DFT results

| Formula | Space group | Case | lab value | Theory | Remark | Result |
|---|---|---|---|---|---|---|
| Zn2Au2LuMg | P-3m1, no. 164 | - | - | SevenNet-l3i5 (machine-learned potential) | - | G_VRH 17.13 GPa; isotropic Young's modulus in the Voigt–Reuss–Hill (VRH) scheme 48.00 GPa; elastic modulus C11 142.6 GPa; elastic modulus C12 104.7 GPa; elastic modulus C13 55.82 GPa; elastic modulus C33 79.99 GPa |
| ordered Cs0.5Rb0.5CdSb | P4mm, no. 99 | - | - | HSEsol | - | mean atomic volume 34.4 Å³/atom |
| Ti2ON | P4/mmm, no. 123 | - | - | SevenNet-0 (machine-learned potential) | - | mean atomic volume 9.5 Å³/atom |
| Ni2VHfGe2 | Pmm2, no. 25 | m/n superlattice, m = 1, n = 1 | - | PET-OMat-S (machine-learned potential) | - | mean atomic volume 14.4 Å³/atom |
| Ni2FeTa | P4/mmm, no. 123 | - | - | PET-OMat-S (machine-learned potential) | - | mean atomic volume 12.3 Å³/atom |
| ordered RbZnAs0.5P0.5 | P-6m2, no. 187 | m/n superlattice, m = 1, n = 1 | - | DFT (r2SCAN) | - | heat of formation -0.57 eV per atom |
| La3YO | Pm-3m, no. 221 | - | - | TASK | - | D(E) averaged from about 0.4 eV below to about 0.4 eV above E_F 0.816 states/eV per atom |
| ordered BaZr0.5Ti0.5O3 | P4/mmm, no. 123 | m/n superlattice, m = 1, n = 1 | - | DFT (LDA) | doubtful | conduction-band effective mass 0.66 m_e |
| CaSeO4 | I41/a | - | CaSeO4 (phase not stated): formation enthalpy -265.25 kcal/mol, or -1.9171 eV/atom (298 K) | DFT-PBEsol | - | heat of formation -1.74 eV per atom |
| ordered AlSb0.5As0.5 | P-6m2, no. 187 | m/n superlattice, m = 3, n = 3 | - | DFT (LDA) | - | D(E) averaged from about 0.4 eV below to about 0.4 eV above E_F 0.345 states/eV per atom |
| ordered Zr0.5Ti0.5TaV2Ge2 | Pmm2, no. 25 | m/n superlattice, m = 2, n = 2 | - | r2SCAN-L | - | D(E) averaged from about 0.4 eV below to about 0.4 eV above E_F 0.510 states/eV per atom |
| ZrTiSe2H2Br2 | R3m | 2 + 2 superlattice | - | rev-vdW-DF2 | - | harmonic mean of the directional hole effective masses 1.479 m_e |
| ordered Cd0.5Hg0.5Se | P4/nmm, no. 129 | m/n superlattice, m = 2, n = 2 | - | TM | - | calculated band-gap energy 0.00 eV |
| AuNi4 | Immm, no. 71 | - | - | MACE-MPA-0 (machine-learned potential) | - | mean atomic volume 12.4 Å³/atom |
| MnRhZn2 | P4/mmm | - | - | DFT-PBEsol | - | bulk modulus K 152 GPa |
| Zr2Ge | I4/mcm | - | - | BLYP | doubtful: it includes the strain energy of another functional's geometry | heat of formation -0.59 eV per atom |